Calculated properties

## Al6GaCuLa2 in No. 99
r²SCAN results
lightness (L*): 82
CIELAB a*: 0.00
yellowness (b*): 3
chroma in the CIE L*a*b* colour space: 3

## LaMg2Ru in Cmcm
r²SCAN results
lightness (L*): 81
CIELAB a*: -1
yellowness (b*): 5
chroma in the CIE L*a*b* colour space: 5

## In3SrBa2 in No. 65
r²SCAN results
lightness (L*): 83
CIELAB a*: -2
yellowness (b*): 0.00
chroma in the CIE L*a*b* colour space: 2

## Sc2PTe in R3m
r²SCAN results
lightness (L*): 68
CIELAB a*: -1
yellowness (b*): -3
chroma in the CIE L*a*b* colour space: 3